DFT results

Calculations on a Hf-on-Al substitution (Hf_Al) in ordered Ga0.125Al0.875N (space group #8) (alloy with ordered site occupancy, 4b crystallographic site with 4 adjacent nitrogen atoms, 1.89 Å away on average) with r²SCAN yield a r_min(Hf–N), charge state q = 0 of 2.03 Å and a Hf dopant offset from the lattice site at q = 0 of 0.17 Å.
Calculations on the reaction O-H* + Ru(EtCp)2 → O-Ru(EtCp)* + EtCpH (Ru(EtCp)2 = bis(ethylcyclopentadienyl)ruthenium) at a full inhibitor layer of bis(dimethylamino)dimethylsilane (bound by SiMe2(NMe2)2 + H* → SiC4H12N* + C2H7N; 2.0 per nm²), less one molecule per cell, on OH- and NH-terminated β-Si3N4(0001) (6.0 OH/nm², 6.0 NH/nm²) (surface cell area 1.50 nm², p = 10 Pa) with transition-state theory on rev-vdW-DF2//r2SCAN+rVV10 (remark: not checked against measurements; from a constrained structure, not a true saddle; the slab has a lower form; with estimated vibrations) yield an Arrhenius activation energy for reaction from the adsorbed state (250 °C) of 1.28 eV, a log10[k(250 °C)/s⁻¹] for the adsorbed precursor state reacting of 0.8 and a log10 of the reaction probability at 250 °C of -15.6.